Calculated properties

Experimentally, HfO2 (phase not stated) has a thermal conductivity of 1.7 W/(m K) (298 K, typical insulator ceramic, specific gravity 9.0). When hafnia (HfO2) (space group No. 29) (temp. 300 K) is calculated with r2SCAN, the lattice thermal conductivity is 11 W/(m K), the isotopically pure lattice thermal conductivity is 11 W/(m K), the phonon thermal conductivity for a grain size of 100 nm is 6.9 W/(m K), the phononic thermal diffusivity is 3.9 mm²/s, the heat capacity at constant volume (Cv) is 2.82 MJ/(m³ K) and the heat-capacity-weighted relative anharmonic linewidth (% of phonon frequency) is 1.7.
When BaSn2O3 (space group No. 63) (temp. 300 K) is calculated with r2SCAN, the lattice thermal conductivity is 1.4 W/(m K), the isotopically pure lattice thermal conductivity is 1.4 W/(m K), the phonon thermal conductivity for a grain size of 100 nm is 1.2 W/(m K), the phononic thermal diffusivity is 0.80 mm²/s, the heat capacity at constant volume (Cv) is 1.72 MJ/(m³ K) and the heat-capacity-weighted relative anharmonic linewidth (% of phonon frequency) is 6.0.
We ran r2SCAN+U on ZnFeRhO4 (space group Imma) (at 600 K) and found that its κL along a is 11 W/(m K), its b-axis lattice thermal conductivity is 13 W/(m K) and its lattice thermal conductivity along the c axis is 9.6 W/(m K).
When CuAlTiS4 (space group No. 74) (temp. 300 K) is calculated with r2SCAN, the κL along a is 5.5 W/(m K), the b-axis lattice thermal conductivity is 4.6 W/(m K) and the lattice thermal conductivity along the c axis is 4.1 W/(m K).
When Ga2SiTe (space group No. 122) (temp. 300 K) is calculated with r2SCAN+rVV10, the lattice thermal conductivity is 12 W/(m K), the isotopically pure lattice thermal conductivity is 13 W/(m K), the phonon thermal conductivity for a grain size of 100 nm is 5.4 W/(m K), the phononic thermal diffusivity is 8.2 mm²/s, the heat capacity at constant volume (Cv) is 1.49 MJ/(m³ K) and the heat-capacity-weighted relative anharmonic linewidth (% of phonon frequency) is 0.59.
When Ca2GeBr6 (space group No. 162) (temp. 300 K) is calculated with r2SCAN+rVV10, the κL along a is 1.8 W/(m K), the b-axis lattice thermal conductivity is 1.8 W/(m K) and the lattice thermal conductivity along the c axis is 0.51 W/(m K).
We ran r2SCAN on ringwoodite (magnesium orthosilicate) (temp. 600 K) and found that its lattice thermal conductivity is 15 W/(m K), its isotopically pure lattice thermal conductivity is 15 W/(m K), its phonon thermal conductivity for a grain size of 100 nm is 11 W/(m K), its phononic thermal diffusivity is 3.8 mm²/s, its heat capacity at constant volume (Cv) is 3.92 MJ/(m³ K) and its heat-capacity-weighted relative anharmonic linewidth (% of phonon frequency) is 2.0.
When barium thioaluminate (BaAl2S4) (space group No. 97) (temp. 600 K) is calculated with r2SCAN+rVV10, the κL along a is 1.3 W/(m K), the b-axis lattice thermal conductivity is 1.3 W/(m K) and the lattice thermal conductivity along the c axis is 4.8 W/(m K).
We ran r2SCAN on BiGeF7 (space group No. 4) (temp. 300 K) and found that its lattice thermal conductivity is 1.1 W/(m K), its isotopically pure lattice thermal conductivity is 1.1 W/(m K), its phonon thermal conductivity for a grain size of 100 nm is 1.0 W/(m K), its phononic thermal diffusivity is 0.47 mm²/s, its heat capacity at constant volume (Cv) is 2.46 MJ/(m³ K) and its heat-capacity-weighted relative anharmonic linewidth (% of phonon frequency) is 4.5.
We ran r2SCAN on Sr3YIrO6 (space group R-3c) (at 300 K) and found that its κL along a is 4.3 W/(m K), its b-axis lattice thermal conductivity is 4.3 W/(m K) and its lattice thermal conductivity along the c axis is 7.7 W/(m K).
When MgAlO(PO4) (space group P21/c) (at 300 K) is calculated with r2SCAN, the κL along a is 8.1 W/(m K), the b-axis lattice thermal conductivity is 8.4 W/(m K) and the lattice thermal conductivity along the c axis is 7.7 W/(m K).
We ran r2SCAN on Cs2CuF4 (space group No. 64) (temp. 300 K) and found that its lattice thermal conductivity is 1.3 W/(m K), its isotopically pure lattice thermal conductivity is 1.3 W/(m K), its phonon thermal conductivity for a grain size of 100 nm is 1.0 W/(m K), its phononic thermal diffusivity is 0.67 mm²/s, its heat capacity at constant volume (Cv) is 1.94 MJ/(m³ K) and its heat-capacity-weighted relative anharmonic linewidth (% of phonon frequency) is 5.1.